First-principles data

ZnAs2F8 (space group C2/c) | r2SCAN+rVV10 | energy above hull 97 meV/atom | cohesive energy 3.64 eV/atom | density 3.95 g/cm³
Ca3SbP (space group C2/m) | r2SCAN+rVV10 | energy above hull 47 meV/atom | cohesive energy 3.84 eV/atom | density 3.24 g/cm³ | formation energy with spin-orbit coupling -1.240 eV/atom